First-principles data

TaWSSe3 (P3m1) / LDA (remark: doubtful) / electronic DOS in a window of about ±0.4 eV centered on the Fermi energy 0.358 states/eV per atom
Ti6CN5 (Cmmm), neutral boron interstitial, 24-site supercell / WC / electronic DOS in a window of about ±0.4 eV centered on the Fermi energy 0.386 states/eV per atom
Y3Sb2As (Immm) / PBEsol / electronic DOS in a window of about ±0.4 eV centered on the Fermi energy 0.167 states/eV per atom
Mg2SnCdSe4 (P4/mmm), gallium-for-cadmium substitution, 1 out of 4 / PBEsol / electronic DOS in a window of about ±0.4 eV centered on the Fermi energy 0.125 states/eV per atom
W2MoCrN4 (Cm) / PBEsol / electronic DOS in a window of about ±0.4 eV centered on the Fermi energy 0.574 states/eV per atom / degree of spin polarisation around E_F 15.24 % / largest atomic spin magnetic moment 1.043 Bohr magnetons
SbTaS2Se2 (P-6m2), neutral sulfur-on-selenium antisite defect, 24-site supercell / PBE+D3(BJ) / electronic DOS in a window of about ±0.4 eV centered on the Fermi energy 0.531 states/eV per atom
ordered Hf0.5Ti0.5Si2 (P2_1/m) / LDA / electronic DOS in a window of about ±0.4 eV centered on the Fermi energy 0.269 states/eV per atom
TaTi3Si4 (Pmmm) / PBEsol / electronic DOS in a window of about ±0.4 eV centered on the Fermi energy 0.586 states/eV per atom
PtNiAg2Al6 (Cm) / PBE / electronic DOS in a window of about ±0.4 eV centered on the Fermi energy 0.202 states/eV per atom
CoAl7 (P-1), nickel-for-cobalt substitution, 1 out of 4 / PBEsol / electronic DOS in a window of about ±0.4 eV centered on the Fermi energy 0.442 states/eV per atom
ordered Hf0.75Zr0.25N (Cmmm), +0.75% in-plane biaxial strain, (001)-oriented (pseudocubic {110}) / PBE / electronic DOS in a window of about ±0.4 eV centered on the Fermi energy 0.295 states/eV per atom
Nb2C (P-3m1), -1% biaxial strain in the (0001) plane / r2SCAN / electronic DOS in a window of about ±0.4 eV centered on the Fermi energy 0.393 states/eV per atom
SrCaC2As4 (Pmmm), sodium-for-strontium substitution, 1 out of 4 / PBEsol / electronic DOS in a window of about ±0.4 eV centered on the Fermi energy 0.215 states/eV per atom
Ti2TaPd3Ge3 (Amm2) / r2SCAN / electronic DOS in a window of about ±0.4 eV centered on the Fermi energy 0.537 states/eV per atom
Zr4H7O (P-43m), neutral Zr interstitial, 24-atom cell / PBE / electronic DOS in a window of about ±0.4 eV centered on the Fermi energy 0.248 states/eV per atom
ordered In0.5Ga0.5Te (P4/mmm) / rSCAN / electronic DOS in a window of about ±0.4 eV centered on the Fermi energy 0.405 states/eV per atom
TaReSi4 (P-1) / PBEsol / electronic DOS in a window of about ±0.4 eV centered on the Fermi energy 0.217 states/eV per atom
MoTiSe2Te2 (P3m1), phosphorus-for-selenium substitution (next to 3 Ti), 1 out of 8 / vdW-DF-cx / electronic DOS in a window of about ±0.4 eV centered on the Fermi energy 0.367 states/eV per atom
TaNbAl10 (P312), Sn substituting for Al (site 4 of 5), 2.5% Sn / PBE (remark: doubtful) / electronic DOS in a window of about ±0.4 eV centered on the Fermi energy 0.422 states/eV per atom
Ag3In (Cmmm), neutral silver-on-indium antisite defect, 32-atom supercell at +0.5% (110) epitaxial strain / PBEsol / electronic DOS in a window of about ±0.4 eV centered on the Fermi energy 0.287 states/eV per atom
Nb6AlAs (Pm-3) / PBEsol (remark: doubtful) / electronic DOS in a window of about ±0.4 eV centered on the Fermi energy 0.978 states/eV per atom
VMo3Te8 (Pm) / vdW-DF-cx / electronic DOS in a window of about ±0.4 eV centered on the Fermi energy 0.411 states/eV per atom
alpha-WSi2, chromium-for-tungsten substitution, 1 out of 9 / PBE / electronic DOS in a window of about ±0.4 eV centered on the Fermi energy 0.139 states/eV per atom
Ru15Au (Fmm2) / PBEsol / electronic DOS in a window of about ±0.4 eV centered on the Fermi energy 0.890 states/eV per atom